AuInSe2 (space group R3m); DFT-PBEsol; energy of formation -0.23 eV/atom
SnGeCSi5 (space group Amm2); DFT-r2SCAN (remark: doubtful: it includes the strain energy of another functional's geometry); energy of formation 0.45 eV/atom
ordered Si0.5Sn0.5 (space group Imm2); PET-OMat-S (machine-learned potential); energy of formation 0.16 eV/atom
TaSn3Se8 (space group C2/m); r²SCAN+D3(BJ); energy of formation -0.52 eV/atom
YSc7N8 (space group C2/m); PET-OMat-S (machine-learned potential); energy of formation -1.92 eV/atom
ordered CoGe0.5Si0.5 (space group P2_1); DFT-r2SCAN; energy of formation -0.26 eV/atom
HfZr3Ge2Si6 (space group C2); DFT-PBEsol; energy of formation -0.64 eV/atom
Zr3CN (space group R-3); PET-OMat-S (machine-learned potential); energy of formation -1.09 eV/atom